{"formula": "W3Mo5", "sg": "P-4m2", "xc": "DFT (r2SCAN)", "phonon-limited resistivity at 300 K [μΩ cm]": 6.8}
{"formula": "VMoAs2", "sg": "P-3m1", "case": "on the lattice of VMoP2", "xc": "DFT (r2SCAN)", "phonon-limited resistivity at 300 K [μΩ cm]": 21.1}
{"formula": "YSc2Ni3", "sg": "P4/mmm", "xc": "DFT (r2SCAN)", "phonon-limited resistivity at 300 K [μΩ cm]": 12.6}
{"formula": "LaYGaSi", "sg": "Amm2", "xc": "DFT (PBEsol)", "phonon-limited resistivity at 300 K [μΩ cm]": 62.6}
{"formula": "rutile RuO2", "case": "+1% uniaxial strain along [100]", "xc": "DFT (PBEsol)", "phonon-limited resistivity at 300 K [μΩ cm]": 39.8, "experimental value": "unstrained RuO2 (P42/mnm): resistivity 40 μΩ cm (298 K)"}
{"formula": "Mg2Y3Ag", "sg": "P4/mmm", "xc": "DFT (PBEsol)", "phonon-limited resistivity at 300 K [μΩ cm]": 52.6}
{"formula": "InRh2Si", "sg": "P4/mmm", "xc": "DFT (r2SCAN)", "phonon-limited resistivity at 300 K [μΩ cm]": 12.4}
{"formula": "TiNb5Sb2", "sg": "P-4m2", "xc": "DFT (r2SCAN)", "remark": "doubtful", "phonon-limited resistivity at 300 K [μΩ cm]": 131.2}